First-principles data

* YSc2AlN4 in P2/m: SevenNet-l3i5 (machine-learned potential) (remark: doubtful: the cell and its end members may not have kept one structure) energy of mixing from YSc3N4 and YAl3N4 in the Cmmm structure 79.55 meV/atom